DFT results

scalar-relativistic ωB97M-V gives an isolated pair of neutral He and Ca atoms (lowest electronic state found, relative to the separate atoms) (remark: not checked against measurements) a potential energy of interaction with the atoms 3.25 Å apart of 0.082 eV, a potential energy of interaction with the atoms 3.5 Å apart of 0.046 eV and a potential energy of interaction with the atoms 3.75 Å apart of 0.024 eV. scalar-relativistic r2SCAN predicts that an isolated S⁰–Mo⁰ atom pair (lowest state found, E(AB) − E(A) − E(B)) (remark: not checked against measurements) has a potential energy of interaction with the atoms 0.5 Å apart of 1246.0 eV, a potential energy of interaction with the atoms 0.6 Å apart of 716.7 eV, a potential energy of interaction with the atoms 0.7 Å apart of 441.2 eV, a potential energy of interaction with the atoms 0.8 Å apart of 279.3 eV, a potential energy of interaction with the atoms 0.9 Å apart of 176.4 eV and a potential energy of interaction with the atoms 1 Å apart of 110.1 eV. scalar-relativistic Hartree-Fock gives an isolated C⁰–Cu⁰ atom pair (lowest state found, E(AB) − E(A) − E(B)) (remark: not checked against measurements) a potential energy of interaction with the atoms 1.5 Å apart of 0.881 eV. scalar-relativistic CCSD(T) gives an isolated Kr⁰–Rb⁰ atom pair (lowest state found, E(AB) − E(A) − E(B)) (remark: not checked against measurements) a potential energy of interaction with the atoms 1.3 Å apart of 69.96 eV, a potential energy of interaction with the atoms 1.4 Å apart of 51.30 eV, a potential energy of interaction with the atoms 1.5 Å apart of 38.22 eV, a potential energy of interaction with the atoms 1.6 Å apart of 28.22 eV, a potential energy of interaction with the atoms 1.8 Å apart of 15.41 eV and a potential energy of interaction with the atoms 2 Å apart of 8.324 eV. scalar-relativistic Hartree-Fock gives an isolated Mn⁰–Ga⁰ atom pair (lowest state found, E(AB) − E(A) − E(B)) (remark: not checked against measurements) a potential energy of interaction with the atoms 2 Å apart of 2.447 eV and a potential energy of interaction with the atoms 2.2 Å apart of 1.175 eV. scalar-relativistic CCSD(T) gives an isolated Cu⁰–Ge⁰ atom pair (lowest state found, E(AB) − E(A) − E(B)) (remark: not checked against measurements) a potential energy of interaction with the atoms 0.25 Å apart of 9549.7 eV, a potential energy of interaction with the atoms 0.45 Å apart of 1984.5 eV, a potential energy of interaction with the atoms 0.5 Å apart of 1440.2 eV, a potential energy of interaction with the atoms 0.6 Å apart of 805.9 eV, a potential energy of interaction with the atoms 0.7 Å apart of 466.5 eV and a potential energy of interaction with the atoms 0.8 Å apart of 277.7 eV. scalar-relativistic Hartree-Fock gives an isolated Ga⁰–In⁰ atom pair (lowest state found, E(AB) − E(A) − E(B)) (remark: not checked against measurements) a potential energy of interaction with the atoms 2.2 Å apart of 0.716 eV and a potential energy of interaction with the atoms 2.4 Å apart of 0.019 eV. scalar-relativistic CCSD(T) predicts that an isolated B⁰–Hf⁰ atom pair (lowest state found, E(AB) − E(A) − E(B)) (remark: not checked against measurements) has a potential energy of interaction with the atoms 0.5 Å apart of 561.5 eV and a potential energy of interaction with the atoms 0.6 Å apart of 315.4 eV. scalar-relativistic ωB97M-V predicts that an isolated N⁰–O⁰ atom pair (lowest state found, E(AB) − E(A) − E(B)) (remark: not checked against measurements) has a potential energy of interaction with the atoms 0.6 Å apart of 68.27 eV, a potential energy of interaction with the atoms 0.7 Å apart of 29.00 eV, a potential energy of interaction with the atoms 0.8 Å apart of 9.349 eV, a potential energy of interaction with the atoms 0.9 Å apart of -0.675 eV and a potential energy of interaction with the atoms 1 Å apart of -5.130 eV. scalar-relativistic ωB97M-V gives an isolated Al⁰–Cs⁰ atom pair (lowest state found, E(AB) − E(A) − E(B)) (remark: not checked against measurements) a potential energy of interaction with the atoms 0.6 Å apart of 794.7 eV, a potential energy of interaction with the atoms 0.7 Å apart of 488.1 eV, a potential energy of interaction with the atoms 0.8 Å apart of 306.4 eV, a potential energy of interaction with the atoms 0.9 Å apart of 201.5 eV, a potential energy of interaction with the atoms 1 Å apart of 139.1 eV and a potential energy of interaction with the atoms 1.1 Å apart of 99.04 eV. scalar-relativistic ωB97M-V predicts that an isolated Zr⁰–Te⁰ atom pair (lowest state found, E(AB) − E(A) − E(B)) (remark: not checked against measurements) has a potential energy of interaction with the atoms 0.8 Å apart of 610.5 eV, a potential energy of interaction with the atoms 0.9 Å apart of 383.7 eV, a potential energy of interaction with the atoms 1 Å apart of 252.1 eV, a potential energy of interaction with the atoms 1.1 Å apart of 170.2 eV, a potential energy of interaction with the atoms 1.2 Å apart of 116.3 eV and a potential energy of interaction with the atoms 1.3 Å apart of 79.56 eV. scalar-relativistic ωB97M-V predicts that an isolated Cr⁰–Xe⁰ atom pair (lowest state found, E(AB) − E(A) − E(B)) (remark: not checked against measurements) has a potential energy of interaction with the atoms 2.2 Å apart of 2.027 eV, a potential energy of interaction with the atoms 2.4 Å apart of 0.990 eV, a potential energy of interaction with the atoms 2.6 Å apart of 0.498 eV, a potential energy of interaction with the atoms 2.8 Å apart of 0.270 eV, a potential energy of interaction with the atoms 3 Å apart of 0.161 eV and a potential energy of interaction with the atoms 3.25 Å apart of 0.095 eV. scalar-relativistic CCSD(T) predicts that an isolated Mn⁰–Xe⁰ atom pair (lowest state found, E(AB) − E(A) − E(B)) (remark: not checked against measurements) has a potential energy of interaction with the atoms 1 Å apart of 174.0 eV, a potential energy of interaction with the atoms 1.1 Å apart of 113.9 eV, a potential energy of interaction with the atoms 1.2 Å apart of 77.39 eV, a potential energy of interaction with the atoms 1.3 Å apart of 52.67 eV, a potential energy of interaction with the atoms 1.4 Å apart of 36.20 eV and a potential energy of interaction with the atoms 1.5 Å apart of 25.21 eV. scalar-relativistic ωB97M-V predicts that an isolated Ta⁰–Pt⁰ atom pair (lowest state found, E(AB) − E(A) − E(B)) (remark: not checked against measurements) has a potential energy of interaction with the atoms 0.45 Å apart of 7511.3 eV, a potential energy of interaction with the atoms 0.5 Å apart of 5283.1 eV, a potential energy of interaction with the atoms 0.6 Å apart of 2666.9 eV, a potential energy of interaction with the atoms 0.7 Å apart of 1454.0 eV, a potential energy of interaction with the atoms 0.8 Å apart of 827.5 eV and a potential energy of interaction with the atoms 0.9 Å apart of 484.1 eV. scalar-relativistic r2SCAN gives an isolated V⁰–Ni⁰ atom pair (lowest state found, E(AB) − E(A) − E(B)) (remark: not checked against measurements; r2SCAN's free V atom has a configuration that isn't the lowest in CCSD(T)) a potential energy of interaction with the atoms 0.8 Å apart of 175.7 eV, a potential energy of interaction with the atoms 0.9 Å apart of 103.8 eV, a potential energy of interaction with the atoms 1 Å apart of 60.79 eV, a potential energy of interaction with the atoms 1.1 Å apart of 34.79 eV, a potential energy of interaction with the atoms 1.2 Å apart of 19.36 eV and a potential energy of interaction with the atoms 1.3 Å apart of 10.33 eV. scalar-relativistic LDA predicts that an isolated pair of neutral Al and Cr atoms (lowest electronic state found, relative to the separate atoms) (remark: not checked against measurements) has a potential energy of interaction with the atoms 1.6 Å apart of 4.057 eV, a potential energy of interaction with the atoms 1.8 Å apart of 1.077 eV, a potential energy of interaction with the atoms 2 Å apart of -0.466 eV, a potential energy of interaction with the atoms 2.2 Å apart of -1.282 eV and a potential energy of interaction with the atoms 2.4 Å apart of -1.730 eV.